Computed values

Task: estimate the DFT (r2SCAN) result for ScZrRhCu intermetallic (F-43m, cubic).
Answer: states at the Fermi level 0.70 per eV per atom

Q: What does r2SCAN+rVV10 give for CrO3 (Pmc21)?
A: The nearest neighbours (Cr–O) is 1.57 Å.

Task: estimate the DFT (r2SCAN) result for Pd4AuZn3 intermetallic (P4/mmm, tetragonal).
Answer: colour CIELAB (L*) 80, colour CIELAB (a*) 2, colour CIELAB (b*) 2 and colour CIELAB (C*) 3

Q: What does r2SCAN+rVV10 give for Ca4Te2SeS (P2/m, monoclinic)?
A: The theoretical band gap is 1.8 eV.

Q: What does r2SCAN+U give for Sr3Fe2ScO9 (P-3m1)?
A: The resistivity times mean free path along worst axis is 41.9 ×10⁻¹⁶ Ω m² and the spin polarisation of current is 99 %.

Q: What does DFT (r2SCAN) give for praseodymium tungsten carbide (Pr2WC2) (P4_2/mnm, tetragonal) (remark: metallic, and in good metals electrons carry most of the heat)?
A: The bulk over shear modulus is 1.89, the longitudinal sound speed is 5.01 km/s, the transverse sound speed is 2.79 km/s, the mean sound speed is 3.11 km/s, the Debye temperature is 353 K and the minimum lattice thermal conductivity is 0.86 W/(m K).

Q: What does DFT (r2SCAN) give for Ca2In3Ge2 (Cmmm)?
A: The states at the Fermi level is 0.39 per eV per atom.

Task: estimate the DFT (r2SCAN) result for YAcO2Se (P4mm).
Answer: theoretical least direct gap 3.70 eV and theoretical band gap with spin-orbit coupling 3.25 eV

Q: What does hybrid DFT (HSE06) give for Ca2Pd3Sn intermetallic (R-3m, rhombohedral)?
A: The theoretical band gap is 0.0 eV.

Q: What does DFT (r2SCAN) give for PbBe2(BO3)2 (P-1, triclinic)?
A: The volume is 11 Å³ per atom.

Q: What does DFT (r2SCAN) give for YAg4 intermetallic (I4/m, tetragonal) (remark: metallic, and in good metals electrons carry most of the heat)?
A: The bulk over shear modulus is 3.31, the longitudinal sound speed is 3.76 km/s, the transverse sound speed is 1.74 km/s, the mean sound speed is 1.96 km/s, the Debye temperature is 218 K and the minimum lattice thermal conductivity is 0.56 W/(m K).

Task: estimate the r2SCAN+rVV10 result for calcium gallium bismuth phosphide (Ca2GaBiP) (P2_1/m, monoclinic).
Answer: unscreened plasma energy of free electrons 2.18 eV, least unscreened plasma energy over polarisations 1.50 eV, lowest plasmon 13.22 eV, sunlight absorbed by an opaque piece 64 %, daylight through a 10 nm film 40 % and width of hyperbolic range 0.00 eV

Q: What does DFT (r2SCAN) give for Ca3PdSn3Ge2 (P-62m)?
A: The elastic constant (C11) is 84.7 GPa, the elastic constant (C12) is 63.5 GPa, the elastic constant (C13) is 30.7 GPa, the elastic constant (C33) is 121 GPa and the elastic constant (C44) is 32.4 GPa.

Task: estimate the DFT (r2SCAN) result for strontium palladium germanide (SrPd6Ge4) (P-6m2, hexagonal).
Answer: plasma frequency 3.64 eV, rms Fermi velocity 4.94 ×10⁵ m/s, resistivity times mean free path 20.0 ×10⁻¹⁶ Ω m², lowest plasma frequency 3.33 eV, highest plasma frequency 4.19 eV and resistivity times mean free path along best axis 15.5 ×10⁻¹⁶ Ω m²

Q: What does DFT (r2SCAN) give for Sc3ZrPd2 intermetallic (P4/mmm, tetragonal)?
A: The energy of formation is -0.6 eV per atom.

Task: estimate the DFT (r2SCAN) result for CaNiRh2C (P4/mmm).
Answer: volume 13 Å³ per atom